DFT results

tetragonal CrFeIr2 (space group I-4m2) by vdW-DF-cx+SOC → density of states within about 0.2 eV of the Fermi level 1.319 states/eV per atom, largest spin moment on one atom 0.914 μB, largest orbital moment on one atom, in size 0.108 μB
trigonal ordered Cd0.375Zn0.625O (space group P3m1) by r²SCAN+rVV10 → computed band gap 0.22 eV